Calculated properties

- neutral F loss channel in DEA to gaseous InF₃(CO) leaving InF₂(CO)⁻ as a loosely bound complex: B2GP-PLYP-D3(BJ)//ωB97X-D3(BJ) (remark: not checked against measurements) thermochemical onset at 0 K 1.44 eV
- electron-impact ion-pair formation from gas-phase SiCl₃Br giving SiCl₂Br⁺ and Cl⁻: ωB97M-V//ωB97X-D3(BJ) (remark: not checked against measurements) thermochemical onset at 0 K 8.77 eV